formula, space group, system, theory, computed electronic band gap [eV]
Bi2CuAuO2S2, #115, same cell size and shape as AgCuBi2O2S2, N12-SX, 1.01
Au4V, #12, -, r2SCAN meta-GGA, 0.00
NbCr3Al2C2, P3m1, -2% biaxial strain in the (0001) plane, HSE06 hybrid DFT, 0.00
Ag3TeSe3Br, #160, -, TASK, 1.54